Calculated properties

Compound	Space group	Theory	High-frequency dielectric constant	Lattice contribution to the static dielectric constant	Real part of the refractive index	Double refraction	Normal-incidence reflectance below the band gap	α<sub>e</sub> [Å³ per formula unit]
strontium hexahydroxocuprate(II) (Sr2Cu(OH)6)	P21/c	r²SCAN and HSE06	2.93	8.25	1.71	0.034	0.069	13.3